First-principles data

Ga2NP (P3m1), (11-20) face, 5.3 Å thick film / vdW-DF2 (remark: doubtful: it includes the strain energy of another functional's geometry) / surface energy: 0.54 J/m2
TaMoN2 (P3m1), (11-20) surface, 4.6 Å film / PET-OMAD-S (machine-learned potential) / surface energy: 1.38 J/m2